When interstitial Pt in wurtzite GaN in P63mc (charge +3, spin 1/2, about C1 symmetry, nucleus: Ga with 4 N at 1.89 to 1.99 Å and 1 Ga at 2.73 Å, 3.94 Å from the atom with the most spin) is calculated with DFT-HSE06 (remark: this charge is never the stable one; the isotropic part lacks core polarization), the isotropic ⁶⁹Ga hyperfine coupling a is 9.06 MHz and the axial ⁶⁹Ga hyperfine coupling b (A∥ = a + 2b) is 7.31 MHz.